{"compound": "wurtzite ZnO with Mg on 16.7% of the cation sites", "system": "(0001) film at 0% biaxial strain, one quasi-random Zn40Mg8O48 cell", "method": "LDA", "remark": "not checked against measurements", "electromechanical coupling kt² [%]": 9.4}
{"compound": "wurtzite Al0.75Sc0.25N alloyed with Ca and Hf at 2.08% and 2.08% of the cation sites, respectively", "system": "zero stress, one Al34Sc12HfCaN48 special quasirandom structure (SQS)", "method": "r2SCAN", "remark": "the same calculation in r2SCAN+rVV10 missed its lab check", "electromechanical coupling kt² [%]": 14.9}
{"compound": "wurtzite AlN with Mg and Zr substituting for 12.5% and 12.5% of all cations, respectively, and occupying entire [0001] cation columns", "system": "Al36Mg6Zr6N48 periodic cell, no epitaxial constraint, relaxed lattice", "method": "HSE06", "remark": "the same calculation in r2SCAN+rVV10 missed its lab check", "electromechanical coupling kt² [%]": 11.5}
{"compound": "wurtzite AlN with Zn on 16.7% of the cation sites and Ti on 16.7% of the cation sites", "system": "(0001) film at +3% biaxial strain, one quasi-random Al32Zn8Ti8N48 cell", "method": "LDA", "remark": "the same calculation in r2SCAN+rVV10 missed its lab check", "electromechanical coupling kt² [%]": 26.1}
{"compound": "wurtzite-structure GaN with 33.3% of its cation sites occupied by Lu", "system": "(0001)-oriented film at 0% biaxial strain, single Ga32Lu16N48 special quasirandom structure", "method": "PBEsol", "remark": "not checked against measurements", "electromechanical coupling kt² [%]": 10.2}
{"compound": "wurtzite-structure AlN with 33.3% of its cation sites occupied by Y", "system": "zero stress, one Al32Y16N48 special quasirandom structure (SQS)", "method": "HSE06", "remark": "the same calculation in r2SCAN+rVV10 missed its lab check", "electromechanical coupling kt² [%]": 14.1}
{"compound": "wurtzite Al0.75Sc0.25N with Ga on 16.7% of the cation sites", "system": "(0001) film at +1% biaxial strain, one quasi-random Al28Sc12Ga8N48 cell", "method": "r2SCAN+rVV10", "remark": "this method missed its lab check", "electromechanical coupling kt² [%]": 16.8}
{"compound": "wurtzite AlN alloyed with Sr and Zr at 4.17% and 4.17% of the cation sites, respectively", "system": "zero stress, one Al44Sr2Zr2N48 special quasirandom structure (SQS)", "method": "LDA", "remark": "the same calculation in r2SCAN+rVV10 missed its lab check", "electromechanical coupling kt² [%]": 9.5}
{"compound": "wurtzite AlN alloyed with Be and Sn at 25% and 25% of the cation sites, respectively", "system": "zero stress, one Al24Be12Sn12N48 special quasirandom structure (SQS)", "method": "r2SCAN", "remark": "the same calculation in r2SCAN+rVV10 missed its lab check", "electromechanical coupling kt² [%]": 6.6}
{"compound": "wurtzite AlN alloyed with Mg and Ta at 25% and 12.5% of the cation sites, respectively", "system": "(0001)-oriented film at +2% biaxial strain, single Al30Mg12Ta6N48 special quasirandom structure", "method": "PBEsol", "remark": "the same calculation in r2SCAN+rVV10 missed its lab check", "electromechanical coupling kt² [%]": 33.9}
{"compound": "wurtzite Zn0.67Mg0.33O with Ce on 4.17% of the cation sites and compensating vacancies on 4.17% of the cation sites", "system": "stress-free, one quasi-random Zn28Mg16Ce2O48 cell", "method": "r2SCAN", "remark": "not checked against measurements", "electromechanical coupling kt² [%]": 12.8}
{"compound": "wurtzite GaN with Sc on 41.7% of the cation sites", "system": "(0001) film at +1% biaxial strain, one quasi-random Ga28Sc20N48 cell", "method": "PBEsol", "remark": "not checked against measurements", "electromechanical coupling kt² [%]": 20.4}
{"compound": "wurtzite GaN alloyed with Ca and Nb at 16.7% and 8.33% of the cation sites, respectively", "system": "zero stress, one Ga36Ca8Nb4N48 special quasirandom structure (SQS)", "method": "r2SCAN", "remark": "not checked against measurements", "electromechanical coupling kt² [%]": 3.2}
{"compound": "wurtzite-structure GaN with 33.3% of its cation sites occupied by In", "system": "(0001)-oriented film at +1% biaxial strain, single Ga32In16N48 special quasirandom structure", "method": "r2SCAN", "remark": "not checked against measurements", "electromechanical coupling kt² [%]": 3.3}
{"compound": "wurtzite-structure Ga0.75Sc0.25N with 2.08% of its cation sites occupied by Lu", "system": "zero stress, one Ga35Sc12LuN48 special quasirandom structure (SQS)", "method": "r2SCAN+rVV10", "remark": "not checked against measurements", "electromechanical coupling kt² [%]": 7.8}
{"compound": "wurtzite Al0.67Sc0.33N alloyed with Zn and Hf at 4.17% and 4.17% of the cation sites, respectively", "system": "zero stress, one Al28Sc16Hf2Zn2N48 special quasirandom structure (SQS)", "method": "HSE06", "remark": "the same calculation in r2SCAN+rVV10 missed its lab check", "electromechanical coupling kt² [%]": 24.1}